Computed values

Pb3Zn2Se2Te3 [R3m, #160]
functional: TM
remark: doubtful: it includes the strain energy of another functional's geometry
enthalpy of formation: -0.25 eV atom⁻¹

Cd2Si2Bi3Sb [C2, #5]
functional: DFT-PBEsol
enthalpy of formation: 0.21 eV atom⁻¹

Ni5GeSi [P4/mmm, #123]
functional: r2SCAN+rVV10
enthalpy of formation: -0.33 eV atom⁻¹

HfTi2In3 [P-3m1, #164]
functional: PET-OMat-S (machine-learned potential)
enthalpy of formation: -0.03 eV atom⁻¹